Task: estimate the r²SCAN ΔSCF on r²SCAN+rVV10 geometries result for an O atom (in a molecule with no bond to the surface; bonded to C and Si; one of 3 alike) of intact adsorbed (3-aminopropyl)triethoxysilane on amorphous SiO2 with 4.1 Si-CH3 groups/nm² (adsorption density 0.69 nm⁻²) (remark: not checked against measurements; one small patch, and a learned potential made the glass).
Answer: core-level O 1s binding-energy shift (relative to O bonded to C and Si in gaseous APTES) -0.32 eV, initial-state part of the O 1s shift (relative to O bonded to C and Si in gaseous APTES) 0.28 eV and final-state (screening) part of the O 1s shift (relative to O bonded to C and Si in gaseous APTES) -0.60 eV

Q: What does r²SCAN-D4//ωB97X-D3(BJ) give for the gas-phase dissociative ionization e⁻ + SiMe3(NHMe) → SiMe2(NHMe)⁺ + CH3 + 2 e⁻ (remark: not checked against measurements)?
A: The thermochemical threshold energy at 0 K is 9.16 eV.

Task: estimate the CCSD(T)//ωB97X-D3(BJ) result for the gas-phase dissociative electron attachment e⁻ + BCl2(NEtMe) → BCl2⁻ + NEtMe (remark: not checked against measurements).
Answer: thermochemical threshold energy at 0 K 3.96 eV

Q: What does RPBE//rev-vdW-DF2 give for the reaction Ni(cyclo[CCHCHCHCH])(NO)* → Ni(NO)* + cyclo[CCHCHCHCH]* on Ni(111) (remark: this method puts whole depositions too far uphill; a ligand is bound by another atom than usual)?
A: The reaction energy (each species adsorbed separately) is 0.97 eV.

Q: What does rev-vdW-DF2//r²SCAN+rVV10 give for methoxo(methyl)bis(methylcyclopentadienyl)hafnium adsorbed on a full inhibitor layer of acetic acid (bound by AcOH + NH2* → C2H3O2* + NH3; 4.3 per nm²), less one molecule per cell, on NH2/NH-terminated amorphous Si3N4 (4.3 NH2/nm², 4.3 NH/nm²) (1.16 nm² periodic slab model) (remark: not checked against measurements; one patch of a glass that a learned potential made; the slab has a lower form)?
A: The molecular adsorption energy (negative if bound) is -0.95 eV.

Task: estimate the PBE0-D3(BJ)//ωB97X-D3(BJ) result for the gas-phase dissociative ionization e⁻ + Pd(allyl)(NH2) → Pd(NH2) + allyl⁺ + 2 e⁻ (remark: not checked against measurements).
Answer: thermochemical threshold energy at 0 K 10.83 eV

Q: What does scalar-relativistic PBE0 give for an isolated neutral Na–Hg atom pair (head-on impact, CM-frame energies, lowest electronic state obtained) (remark: not checked against measurements)?
A: The distance of closest approach (at 1000 eV) is 0.548 Å and the distance of closest approach (at 3000 eV) is 0.3763 Å.

Q: What does harmonic transition-state theory on RPBE//rev-vdW-DF2 give for *MoCl3 → *MoCl2 + *Cl over Mo(111)?
A: The log10 of the forward rate constant in s⁻¹ (200 °C) is 11.0, the log10 of the forward rate constant in s⁻¹ (300 °C) is 11.3, the log10 of the forward rate constant in s⁻¹ (400 °C) is 11.5 and the log10 of the backward rate constant in s⁻¹ (300 °C, per site at unit coverages) is 9.5.

Q: What does RPBE//r²SCAN+rVV10 give for the etch step (*Si)3Si(CH3) + H2O(g) → (*Si)3Si(OH) + CH4(g) (H2O replacing CH3) on Si(111), with one CH3 on each top Si atom (1.15 nm² cell) (remark: r2SCAN+rVV10 missed its lab check on barriers)?
A: The activation barrier (from the adsorbed state) is 3.22 eV, the transition-state energy (relative to the separated reactants) is 3.27 eV, the reverse barrier (from the adsorbed products) is 4.25 eV and the overall barrier (largest rise from any state to a later one, desorption included) is 3.27 eV.

Q: What does harmonic transition-state theory on r²SCAN+rVV10//rev-vdW-DF2 give for Br loss from TaBr2* to give TaBr* and Br* on the N-terminated (10-11) facet of epsilon-TaN (remark: the same calculation in rev-vdW-DF2 missed its lab check on barriers)?
A: The log10 of the forward rate constant in s⁻¹ (200 °C) is 12.7, the log10 of the forward rate constant in s⁻¹ (300 °C) is 12.7, the log10 of the forward rate constant in s⁻¹ (400 °C) is 12.7 and the log10 of the backward rate constant in s⁻¹ (300 °C, per site at unit coverages) is 9.0.

Task: estimate the PBEsol ΔSCF on r²SCAN+rVV10 geometries result for an O atom (bonded to C; one of 2 alike) of intact adsorbed W(CO)6 on bare RuAl(110) (coverage 1.00 per nm²) (remark: its lab check passed, but had no case like this; at best metastable, as a reacted form is lower; a charge-transfer final state, so the main line may lie higher).
Answer: core-level O 1s binding energy (from the Fermi level, calibrated to one measured line) 532.45 eV

Q: What does r²SCAN+rVV10 give for the reaction Si-C + H2O → Si-OH + H-C of one molecule with one Si-C bond in hydrogenated amorphous silicon carbonitride (SiCN:H) with 21% H (modelled as Si46N32C26H28) (at one 1.92 Å bond picked for a low transition state, with the attacked Si bonded to 1 H, 1 N and 2 C, and the leaving C to 1 H and 3 Si at angles of 97°, 112° and 133° to the bond, with the molecule beside it, before it reacts) (remark: the glass is a bond-switching model)?
A: The Bader charge of the attacked Si is 2.89 e, the Bader charge of the leaving C is -2.11 e, the Bader charge of the molecule's O is -1.40 e and the Bader charge of the transferred H is 0.64 e.

Q: What does PBEsol + defect scattering theory give for O_i in Ni2Si (dinickel silicide) (space group Pnma) (remark: not checked against measurements)?
A: The residual resistivity in the dilute limit (averaged over directions) is 23.3 μΩ cm per at.%.

Task: estimate the r2SCAN result for a Zn atom (bonded to 4 O; 3.09 Å from the defect) at interstitial H (charge +1; as a hydroxyl; nearest metals Ga at 2.5 Å, Zn at 2.6 Å, Zn at 2.7 Å, In at 2.7 Å and Zn at 3.1 Å) in amorphous InGaZnO4 (remark: such values missed their lab check; a learned potential made the glass).
Answer: quadrupole coupling C_Q of ⁶⁷Zn 17.2 MHz and field-gradient asymmetry η 0.44

Q: What does HSE06 give for missing O atom near the interface of a GeO2 film on Ge(001) (site in the amorphous GeO2 film, 1.5 Å off interface 1, CN = 2 (Ge)) (remark: one site in one model; shallow levels aren't counted)?
A: The stable charge across the gap of Ge is 0.00 e.

Q: What does G0W0 from r²SCAN + r²SCAN relaxation energies give for interstitial Ar in wurtzite AlN (space group P63mc) (remark: the carriers may be the host's own; a lower state may be missing; not converged with the cell's size; an unsure finite-size correction; the host's gap may be too narrow; not checked against measurements)?
A: The transition level above valence band (+2/+1) is 1.58 eV.